Simulation summary

Q: What does r2SCAN+rVV10 give for the reaction O-H* + MoO2Cl2 → O-MoO2Cl* + HCl (first ligand exchange) on hydroxylated m-HfO2(-111) (2.3 terminal OH, 2.3 bridging OH and 2.3 H2O nm⁻²) (in-plane supercell area of 1.31 nm²) (remark: other bonds change too)?
A: The d(Mo–O) of the new bond in the product is 1.80 Å.